Computed values

Formula	Space group	Method	Volume [Å³/atom]
delafossite YCuO2	R-3m, #166	r²SCAN	15.3
orthorhombic Ni1 P1 Ti1	Pnma, #62	r²SCAN	12.3